RPBE on rescaled rev-vdW-DF2 geometries predicts that the Si-terminated NiSi₂(111) slab with Sb substituted at one Si site 1.4 Å below the surface (remark: the same calculation in rev-vdW-DF2 missed its lab check on pure metals; metastable, as the impurity lies lower away from the site) has a ΔE for host + SbH₃(g) → host with Sb in place of one Si + 3/2 H₂(g) + Si(s) of 0.83 eV and an impurity segregation energy, E(this site) − E(same site type 4.6 Å deep) of 0.09 eV. r²SCAN+rVV10 on rescaled rev-vdW-DF2 geometries predicts that Si-terminated NbSi₂(101̄2) with one Nb atom 1.2 Å below the surface replaced by Pt (remark: the same calculation in rev-vdW-DF2 missed its lab check on pure metals) has a ΔE_sub (Pt from Pt(s), Nb to Nb(s)) of 0.26 eV and an impurity segregation energy, E(this site) − E(same site type 4.1 Å deep) of -1.39 eV. BEEF-vdW on rescaled rev-vdW-DF2 geometries predicts that a single Sn-for-Si substitution 4.9 Å under the mixed Ni–Si termination of NiSi(111) (indexed with b < a < c) (remark: the same calculation in rev-vdW-DF2 missed its lab check on pure metals) has a ΔE_sub for host + α-Sn(s) → Sn-substituted host + Si(s) of 1.24 eV. RPBE on rescaled rev-vdW-DF2 geometries predicts that Co/Si-terminated CoSi₂(110) with one Co atom 1.9 Å below the surface replaced by As (remark: the same calculation in rev-vdW-DF2 missed its lab check on pure metals; metastable, as a structure with a displaced host atom lies lower) has an energy to replace one cobalt atom with arsenic, referred to gaseous AsH₃ less 3/2 H₂ and to ferromagnetic solid cobalt of 1.87 eV and an impurity segregation energy, E(this site) − E(same site type 3.8 Å deep) of -0.10 eV.